Simulation summary

Compound  Symmetry  Case  Functional  Substitutional energy [eV]
BiSbOS₂  #67  Se_S (4-fold site), substituted fraction x = 1/12  MACE-MPA-0+D3(BJ) (machine-learned potential)  0.11